Calculated properties

Within r2SCAN meta-GGA, a Li dopant on a Sc site (LiSc) in monoclinic ordered Sc0.125Al0.875N in Cm (chemically ordered alloy) (remark: the spin is unsure) is found to have an unpaired-electron count n_unp at a net charge of +3 of 1, an unpaired-electron count n_unp at a net charge of 0 of 2, an unpaired-electron count n_unp at a net charge of -1 of 1, an unpaired-electron count n_unp at a net charge of -2 of 0.0, a local magnetic moment on the Li atom in charge state +3, within its PAW sphere of 0.01 Bohr magnetons and a local magnetic moment on the Li atom in charge state 0, within its PAW sphere of 0.03 Bohr magnetons. A Mn dopant on a Nb site (MnNb) in rhombohedral LiNbO3 in R3c was studied in r2SCAN meta-GGA, where its unpaired-electron count n_unp at a net charge of +2 equals 0.0, its unpaired-electron count n_unp at a net charge of +1 equals 1, its unpaired-electron count n_unp at a net charge of 0 equals 2, its unpaired-electron count n_unp at a net charge of -1 equals 3, its unpaired-electron count n_unp at a net charge of -2 equals 4 and its unpaired-electron count n_unp at a net charge of -3 equals 5. Within r2SCAN meta-GGA, a B dopant on a Se site (BSe) in cubic ordered Mg0.25Zn0.75Se in P-43m (chemically ordered alloy) (remark: the spin is unsure) is found to have an unpaired-electron count n_unp at a net charge of +5 of 0.0, an unpaired-electron count n_unp at a net charge of +3 of 0.0, an unpaired-electron count n_unp at a net charge of 0 of 1 and an unpaired-electron count n_unp at a net charge of -2 of 1. Pt on Al's site in In3AlAs4 in P-43m (an ordered alloy) was studied in r²SCAN+rVV10 (remark: the spin is unsure), where its unpaired-electron count n_unp at a net charge of +2 equals 1 and its local magnetic moment on the Pt atom in charge state +2, within its PAW sphere equals 0.21 Bohr magnetons. A Zn interstitial (Zn_i) in cubic diamond (C) was studied in r2SCAN meta-GGA (remark: the spin is unsure; a lower state may be missing), where its unpaired-electron count n_unp at a net charge of +2 equals 0.0, its unpaired-electron count n_unp at a net charge of 0 equals 0.0, its unpaired-electron count n_unp at a net charge of -1 equals 1, its unpaired-electron count n_unp at a net charge of -2 equals 0.0 and its local magnetic moment on the Zn atom in charge state -1, within its PAW sphere equals 0.02 Bohr magnetons. Vanadium (V, which isn't a vacancy) on Hf's site in HfO2 in P42/nmc was studied in r2SCAN meta-GGA (remark: a lower state may be missing), where its unpaired-electron count n_unp at a net charge of -4 equals 3. A Sc dopant on an Al site (ScAl) in monoclinic ordered Ga0.125Al0.875N in Cm (ordered-alloy cell, site 2a, N coordination number 4, mean interatomic distance to these N atoms 1.90 Å) was studied in r2SCAN meta-GGA, where its unpaired-electron count n_unp at a net charge of +1 equals 1 and its unpaired-electron count n_unp at a net charge of 0 equals 0.0. A Ni dopant on a Mg site (NiMg) in tetragonal ordered Mg0.5Zn0.5Se in P-4m2 (chemically ordered alloy) was studied in r²SCAN+rVV10, where its unpaired-electron count n_unp at a net charge of +1 equals 3, its unpaired-electron count n_unp at a net charge of 0 equals 2, its unpaired-electron count n_unp at a net charge of -1 equals 1, its local magnetic moment on the Ni atom in charge state +1, within its PAW sphere equals 1.51 Bohr magnetons, its local magnetic moment on the Ni atom in charge state 0, within its PAW sphere equals 1.46 Bohr magnetons and its local magnetic moment on the Ni atom in charge state -1, within its PAW sphere equals 0.91 Bohr magnetons. Within r2SCAN meta-GGA, a Ba dopant on an Y site (BaY) in rhombohedral YOF in R-3m is found to have an unpaired-electron count n_unp at a net charge of +1 of 0.0, an unpaired-electron count n_unp at a net charge of 0 of 1 and an unpaired-electron count n_unp at a net charge of -1 of 0.0. A Cd dopant on an Al site (CdAl) in cubic ordered AlSb0.75As0.25 in P-43m (chemically ordered alloy) was studied in r²SCAN+rVV10, where its unpaired-electron count n_unp at a net charge of 0 equals 1 and its unpaired-electron count n_unp at a net charge of -1 equals 0.0. Within r2SCAN meta-GGA, interstitial Pt in zinc-blende CdS in F-43m (remark: the spin is unsure; a lower state may be missing) is found to have an unpaired-electron count n_unp at a net charge of +2 of 0.0, an unpaired-electron count n_unp at a net charge of +1 of 1, an unpaired-electron count n_unp at a net charge of 0 of 0.0 and a local magnetic moment on the Pt atom in charge state +1, within its PAW sphere of 0.43 Bohr magnetons. An Ir dopant on a Zn site (IrZn) in tetragonal O4 Sn1 Zn2 in P4122 (4a site, CN = 6 (O), d_avg = 2.13 Å) was studied in r2SCAN meta-GGA (remark: the spin is unsure), where its unpaired-electron count n_unp at a net charge of +3 equals 2, its unpaired-electron count n_unp at a net charge of +2 equals 1, its unpaired-electron count n_unp at a net charge of +1 equals 0.0, its local magnetic moment on the Ir atom in charge state +3, within its PAW sphere equals 1.05 Bohr magnetons and its local magnetic moment on the Ir atom in charge state +2, within its PAW sphere equals 0.67 Bohr magnetons. Within r²SCAN+rVV10, a Cd dopant on a Ge site (CdGe) in alpha-GeSe is found to have an unpaired-electron count n_unp at a net charge of 0 of 0.0, an unpaired-electron count n_unp at a net charge of -1 of 1, an unpaired-electron count n_unp at a net charge of -2 of 0.0 and a local magnetic moment on the Cd atom in charge state -1, within its PAW sphere of 0.12 Bohr magnetons. Within r2SCAN meta-GGA, an Ag dopant on a B site (AgB) in c-BAs (remark: the spin is unsure) is found to have an unpaired-electron count n_unp at a net charge of +1 of 1, an unpaired-electron count n_unp at a net charge of 0 of 0.0, an unpaired-electron count n_unp at a net charge of -1 of 1, an unpaired-electron count n_unp at a net charge of -2 of 0.0 and a local magnetic moment on the Ag atom in charge state -1, within its PAW sphere of 0.15 Bohr magnetons. Within r2SCAN meta-GGA, a Ta interstitial (Ta_i) in c-BN (remark: the spin is unsure; a lower state may be missing; the guest may have taken a host atom's site) is found to have an unpaired-electron count n_unp at a net charge of +3 of 0.0, an unpaired-electron count n_unp at a net charge of +1 of 0.0, an unpaired-electron count n_unp at a net charge of 0 of 1 and a local magnetic moment on the Ta atom in charge state 0, within its PAW sphere of 0.55 Bohr magnetons. Within r²SCAN+rVV10, a Mo interstitial (Mo_i) in cristobalite-like GeSe2 in I-42d (remark: the spin is unsure; a lower state may be missing) is found to have an unpaired-electron count n_unp at a net charge of +3 of 3, an unpaired-electron count n_unp at a net charge of +2 of 2, an unpaired-electron count n_unp at a net charge of +1 of 1, an unpaired-electron count n_unp at a net charge of 0 of 0.0, a local magnetic moment on the Mo atom in charge state +3, within its PAW sphere of 2.45 Bohr magnetons and a local magnetic moment on the Mo atom in charge state +2, within its PAW sphere of 1.78 Bohr magnetons. A vanadium dopant on a Ti site in tetragonal perovskite BaTiO3 was studied in r2SCAN meta-GGA (remark: the perfect host is probably unstable at 0 K), where its unpaired-electron count n_unp at a net charge of +1 equals 0.0, its unpaired-electron count n_unp at a net charge of 0 equals 1, its unpaired-electron count n_unp at a net charge of -1 equals 2, its unpaired-electron count n_unp at a net charge of -2 equals 3, its local magnetic moment on the V atom in charge state 0, within its PAW sphere equals 0.92 Bohr magnetons and its local magnetic moment on the V atom in charge state -1, within its PAW sphere equals 1.68 Bohr magnetons. A Zr dopant on a Si site (ZrSi) in tetragonal Hf1 O4 Si1 in I41/amd was studied in r2SCAN meta-GGA (remark: the spin is unsure), where its unpaired-electron count n_unp at a net charge of +3 equals 1, its unpaired-electron count n_unp at a net charge of +2 equals 0.0, its unpaired-electron count n_unp at a net charge of 0 equals 0.0, its unpaired-electron count n_unp at a net charge of -2 equals 0.0 and its unpaired-electron count n_unp at a net charge of -4 equals 0.0. Within r2SCAN meta-GGA, an In dopant on a Ti site (InTi) in anatase TiO2 (remark: the spin is unsure) is found to have an unpaired-electron count n_unp at a net charge of +2 of 1 and a local magnetic moment on the In atom in charge state +2, within its PAW sphere of 0.00 Bohr magnetons. An Ar interstitial (Ar_i) in monoclinic Al7 B1 N8 in Cm (chemically ordered alloy) was studied in r2SCAN meta-GGA (remark: the spin is unsure; a lower state may be missing; the guest may have taken a host atom's site), where its unpaired-electron count n_unp at a net charge of +3 equals 1, its unpaired-electron count n_unp at a net charge of +2 equals 0.0 and its local magnetic moment on the Ar atom in charge state +3, within its PAW sphere equals 0.01 Bohr magnetons. Within r²SCAN+rVV10, a Cu dopant on a Sb site (CuSb) in orthorhombic Sb2Se3 (4c Wyckoff site, 5 Se neighbors, mean distance 2.84 Å) (remark: the spin is unsure; a lower state may be missing) is found to have an unpaired-electron count n_unp at a net charge of -4 of 0.0. Ca on Ta's site in Ta3N5 in Cmcm (on the 4c site with 6 N neighbours at a mean 2.08 Å) was studied in r2SCAN meta-GGA, where its unpaired-electron count n_unp at a net charge of -1 equals 0.0. A Cd dopant on a Hf site (CdHf) in ordered Hf0.5Zr0.5O2 in Cmmm was studied in r2SCAN meta-GGA, where its unpaired-electron count n_unp at a net charge of -1 equals 1 and its unpaired-electron count n_unp at a net charge of -2 equals 0.0. Within r2SCAN meta-GGA, W on Zr's site in monoclinic ZrO2 in P21/c (remark: the spin is unsure) is found to have an unpaired-electron count n_unp at a net charge of -4 of 0.0.